Simulation summary

r²SCAN predicts that the (11-20) surface plane of titanium gallium carbide Ti2GaC [R-3m, rhombohedral] (6.1 Å film) has a mean distance to the nearest neighbour of 2.197 Å, a distance between the film's outermost nuclei of 4.494 Å and a shortest distance between two atoms of 2.009 Å.